According to PET-OMAD-S (machine-learned potential), B1 scandium antimonide has a longitudinal sound speed in the polycrystalline material of 4.533 km/s, a transverse acoustic velocity vT in polycrystalline form of 2.533 km/s and a Debye temperature from elastic constants of 289.3 K.
According to MACE-MPA-0+D3(BJ) (machine-learned potential), Mg4GeSiO8 in F-43m has a longitudinal sound speed in the polycrystalline material of 8.845 km/s, a transverse acoustic velocity vT in polycrystalline form of 5.205 km/s and a Debye temperature from elastic constants of 799.5 K.
According to PET-OMat-S (machine-learned potential), ordered CoAl0.5Ga0.5 in Fm-3m, No. 225 (lattice fixed to that of Co2MnGa) has a longitudinal sound speed in the polycrystalline material of 6.295 km/s, a transverse acoustic velocity vT in polycrystalline form of 3.331 km/s and a Debye temperature from elastic constants of 490.8 K.
According to SevenNet-0 (machine-learned potential), body-centered cubic potassium has a longitudinal sound speed in the polycrystalline material of 2.515 km/s, a transverse acoustic velocity vT in polycrystalline form of 1.712 km/s and a Debye temperature from elastic constants of 131.3 K. When it is measured, the longitudinal speed of sound is 2.6 km/s (bcc, 293 K), the transverse speed of sound is 1230 m/s (bcc) and the Debye temperature is 89.4 K (calorimetric, low-temperature limit, T to 0 K).
According to GFN1-xTB (tight binding), In2PAs in F-43m has a longitudinal sound speed in the polycrystalline material of 4.079 km/s, a transverse acoustic velocity vT in polycrystalline form of 1.929 km/s and a Debye temperature from elastic constants of 214.8 K.
At the DFT (PBEsol) level, calcium digermanide in I4/mmm, No. 139 shows a longitudinal sound speed in the polycrystalline material of 4.141 km/s, a transverse acoustic velocity vT in polycrystalline form of 2.042 km/s and a Debye temperature from elastic constants of 246.2 K.
At the DFT-LDA level, antifluorite magnesium stannide in Fm-3m, No. 225 (remark: doubtful) shows a longitudinal sound speed in the polycrystalline material of 4.944 km/s, a transverse acoustic velocity vT in polycrystalline form of 2.958 km/s and a Debye temperature from elastic constants of 335.0 K. Experimentally, it has a Debye temperature of 240 K.
According to SevenNet-0 (machine-learned potential), BeTe in F-43m has a longitudinal sound speed in the polycrystalline material of 3.986 km/s, a transverse acoustic velocity vT in polycrystalline form of 1.813 km/s and a Debye temperature from elastic constants of 214.7 K.